compound  system  method  remark  result
a free-standing (001) film of 6 cation layers cut from monoclinic (P21/c) ZrO2  with 2 H2O taken up on each face per 27 Å² cell  r2SCAN+rVV10  not checked against measurements  cation layer 1–2 spacing (surface layer = 1, avg. of both sides) 2.638 Å; cation layer 2–3 spacing (surface layer = 1, avg. of both sides) 2.612 Å; cation layer 3–4 spacing (surface layer = 1, avg. of both sides) 2.614 Å
a free-standing (111) film of 3 cation layers cut from polar orthorhombic (Pca21) Hf0.5Zr0.5O2  polar axis c, Hf and Zr in alternate planes, with 1 × (OH⁻ added on the positive face and H⁺ added on the negative face) per 45 Å² cell  r2SCAN+rVV10  not checked against measurements  cation interlayer distance d_1,2, counted from the positive polar face 2.966 Å; cation interlayer distance d_2,3, counted from the positive polar face 2.933 Å
unsupported (110) nanosheet comprising 8 cationic layers of orthorhombic Pca21-HfO<sub>2</sub>  polar axis [001], Cl-substituted surfaces, 1 O per 36 Å² on each face exchanged for 2 Cl apiece  r2SCAN+rVV10  not checked against measurements  cation layer 1–2 spacing (surface layer = 1, avg. of both sides) 1.506 Å; cation layer 2–3 spacing (surface layer = 1, avg. of both sides) 2.078 Å; cation layer 3–4 spacing (surface layer = 1, avg. of both sides) 1.568 Å; cation layer 4–5 spacing (surface layer = 1, avg. of both sides) 2.049 Å